Computed values

Formula, System, Functional, Remark, Result
clean In0.25Ga0.75N(10-10) surface, "reaction Ga(CH3)3(g) → Ga(CH3)2* + CH3* (dissociative adsorption; Ga(CH3)2 goes to the N atom and CH3 to the Ga atom) at two bonded surface atoms (bare Ga and bare N), 1.39 nm² cell", ωB97M-V//r²SCAN+rVV10, r2SCAN+rVV10 missed its lab check on barriers; a barrierless path may exist; one random arrangement of the alloy; the saddle may be that of another motion, activation barrier from the adsorbed state 0.06 eV; saddle-point energy relative to the separated reactants -1.82 eV; ΔE‡_rev 0.81 eV
Ti at the Σ17 (410)[001] symmetric tilt CSL boundary in fcc Cu, "substituting for Cu, 3.79 solute atoms per nm²", DFT-r2SCAN, -, "shortest Ti–Cu interatomic distance 2.64 angstrom; Bader charge of the Ti solute 1.47 e; segregation-induced normal expansion of the grain boundary, relative to the undecorated boundary 0.06 angstrom"